Within PBEsol, monoclinic Bi4P4TeS5 (P2/m, No. 10) is found to have a density of 6.181 g/cm³, a mean distance to the nearest neighbour of 2.501 Å, a lattice constant a of 7.702 Å, a lattice constant b of 3.237 Å, a lattice constant c of 13.48 Å and a β of the conventional cell of 94.24 °.
Within LDA, a Br_O center in alpha-platinic oxide (P-3m1, No. 164) (site fraction 1/18) (remark: doubtful) is found to have a net spin moment of the cell of 0.407 μB and a largest spin moment on one atom of 0.067 μB.
the (110) cubic boron monoarsenide surface (11.8-Å-thick slab) was studied in PET-MAD-S 1.6 (machine-learned potential), where its surface energy equals 1.60 J/m².
When NiSi2 (Fm-3m) is measured, the work function is 5.03 eV. The (111) surface of NiSi2 (Fm-3m) (6.2 Å film) was studied in PBE, where its work function equals 4.51 eV.
Within PET-OMat-S (machine-learned potential), a neutral v_Zn center (site 6 of 6) in trigonal Zn2SSe (P3m1, No. 156) (36-atom simulation cell, with respect to the elemental phases) is found to have a defect formation energy of 2.88 eV.
Within PBE+D3(BJ), the (11-20) rhombohedral In2CTe surface (R3m, No. 160) (4.0-Å-thick slab) is found to have an ionization potential of 5.01 eV.
Within r²SCAN, GaAlAs2 (Pmn21) is found to have a volume of 22.8 Å³ per atom.
A neutral v_Pt center in trigonal PtZrSe3Te (P3m1, No. 156) (periodic cell with 24 atoms) was studied in PBE+D3(BJ), where its density of states within about 0.4 eV of the Fermi level equals 0.345 states/eV per atom.